Simulation summary

| crystal | system | functional | remark | free energy difference at 25 °C between the two points that fix the ωB97M-V barrier (upper minus lower) [kJ/mol] |
|---|---|---|---|---|
| HCl-assisted H2O2 oxidation of the Si-Si bond of the Si model cluster Si(SiH3)2(OH)-SiH3 in aqueous solution | 3 additional explicit water molecules, 1 M preassociated etchant, stepwise oxidation | B3LYP-D4/C-PCM | this method missed its lab check | 102.0 |
| Si–N bond rupture upon H3PO4 attack on the silicon nitride model compound Si(OH)3-NHSiH3 in aqueous media | 3 added explicit waters, c(etchant) = 1 mol/L, along the associative path | B3LYP-D4/C-PCM | this method missed its lab check; ωB97M-V's Si-N barriers are far below those from measured etch rates | 34.0 |
| wet-etch step in which aqueous HF2⁻ breaks the Sc-O bond of the Sc2O3 cluster model Sc(OH)2(H2O)-OSc(OH)2(H2O) | 3 additional explicit H₂O, etchant at 1 mol L⁻¹, path starting with binding of the new group at the metal center | B3LYP-D4/C-PCM | this method missed its lab check; the metal has fewer neighbors than in many solids, so may react far more easily than its film; the metal may hold too few waters; ωB97M-V's barriers on metals are below measured ones; forms with a further bridge, which can be much lower, were left out | 48.3 |
| Si nitride Si-N bond cleavage by HF2⁻ (Si(NH2)3-N(SiH3)2 cluster, aqueous phase) | 3 added explicit waters, c(etchant) = 1 mol/L, along the associative path | B3LYP-D4/C-PCM | this method missed its lab check; probably overstates the barrier, as another protonated group would leave first; ωB97M-V's Si-N barriers are far below those from measured etch rates | 83.2 |
| the aqueous oxidation of the Ge-Si bond of Ge(OSiH3)(SiH3)2-SiH3 (a cluster model of SiGe under its native oxide) by HO2⁻ | 3 further explicit waters, etchant at 1 mol/L, multistep oxidation | B3LYP-D4/C-PCM | this method missed its lab check; ωB97M-V's barriers for Ge and SiGe are far above those from measured etch rates | 12.5 |
| HCl-mediated In–N bond scission in the InN model cluster In(OH)2(H2O)-NH2 in water | explicit solvation by 3 extra waters, 1 molar etchant in preassociated form, bond from metal to entering group formed first | B3LYP-D4/C-PCM | this method missed its lab check; the metal has fewer neighbors than in many solids, so may react far more easily than its film; the metal may hold too few waters; ωB97M-V's barriers on metals are below measured ones | 47.7 |
| hydrolysis of the Si–N bond in the silicon nitride cluster model Si(OH)3-NH2 by water in aqueous solution | pure water, 3 explicit water molecules added, via the associative pathway | B3LYP-D4/C-PCM | this method missed its lab check; ωB97M-V's Si-N barriers are far below those from measured etch rates | 51.8 |
| the aqueous cleavage of the Si-N bond of Si(NHSiH3)3-NH2 (a cluster model of silicon nitride) by F⁻ | 3 further explicit waters, etchant at 1 mol/L, associative path | B3LYP-D4/C-PCM | this method missed its lab check; ωB97M-V's Si-N barriers are far below those from measured etch rates | 73.0 |
| reaction of the F⁻ anion with Ti(OH)3–OTi(OH)3 (model compound for TiO2) that cleaves the Ti–O linkage in water | 3 additional explicit H₂O, etchant at 1 mol L⁻¹, path starting with binding of the new group at the metal center | B3LYP-D4/C-PCM | this method missed its lab check; the metal has fewer neighbors than in many solids, so may react far more easily than its film; the metal may hold too few waters; ωB97M-V's barriers on metals are below measured ones; forms with a further bridge, which can be much lower, were left out | 46.7 |
| aqueous germanium–germanium bond oxidation in the GeH2(GeH3)–GeH3 cluster model of Ge with HO2⁻ as the oxidant | oxidation by a one-step mechanism, 1 mol dm⁻³ etchant, 3 explicit water molecules added | B3LYP-D4/C-PCM | this method missed its lab check; ωB97M-V's barriers for Ge and SiGe are far above those from measured etch rates | 113.1 |
| aqueous cleavage of the Sn-O bond of Sn(OH)3-OSi(OH)3 (a cluster model of a silicate of Sn) by water | +3 explicit H2O, pure H2O, hydrolysis | B3LYP-D4/C-PCM | this method missed its lab check; rough, as its top isn't a saddle; the metal has fewer neighbors than in many solids, so may react far more easily than its film; the metal may hold too few waters; ωB97M-V's barriers on metals are below measured ones; forms with a further bridge, which can be much lower, were left out | 38.6 |
| H3PO4-assisted hydrolysis of the Si–N bond of Si(NH2)-NH at a corner of the Si4(NH)6 cage (silicon nitride cluster model, other corners H-terminated) in aqueous solution | 3 added explicit waters, c(etchant) = 1 mol/L, along the associative path | B3LYP-D4/C-PCM | this method missed its lab check; ωB97M-V's Si-N barriers are far below those from measured etch rates | 19.2 |
| wet-etch step in which aqueous OH⁻ breaks the Zr-O bond of the ZrO2 cluster model Zr(OH)2F-OZr(OH)3 | 1 M etchant, +3 explicit H2O, hydrolytic cleavage | B3LYP-D4/C-PCM | this method missed its lab check; the metal has fewer neighbors than in many solids, so may react far more easily than its film; the metal may hold too few waters; ωB97M-V's barriers on metals are below measured ones; forms with a further bridge, which can be much lower, were left out | 53.8 |
| HF-mediated Sn–O bond scission in the SnO2 model cluster Sn(OH)3-OSn(OH)3 in water | 2 additional explicit H₂O, etchant at 1 mol L⁻¹, path starting with binding of the new group at the metal center | B3LYP-D4/C-PCM | this method missed its lab check; the metal has fewer neighbors than in many solids, so may react far more easily than its film; the metal may hold too few waters; ωB97M-V's barriers on metals are below measured ones; forms with a further bridge, which can be much lower, were left out | 43.3 |
| aqueous cleavage of the Hf-O bond of Hf(OH)3-OAl(OH)2(H2O) (a cluster model of doped or mixed HfO2) by HCl | explicit solvation by 3 extra waters, 1 molar etchant in preassociated form, bond from metal to entering group formed first | B3LYP-D4/C-PCM | this method missed its lab check; the metal has fewer neighbors than in many solids, so may react far more easily than its film; the metal may hold too few waters; ωB97M-V's barriers on metals are below measured ones; forms with a further bridge, which can be much lower, were left out | 63.0 |
| Si nitride Si-N bond cleavage by OH⁻ (Si(NHSiH3)(OH)2-NHSiH3 cluster, aqueous phase) | 3 added explicit waters, c(etchant) = 1 mol/L, along the associative path | B3LYP-D4/C-PCM | this method missed its lab check; ωB97M-V's Si-N barriers are far below those from measured etch rates | 77.8 |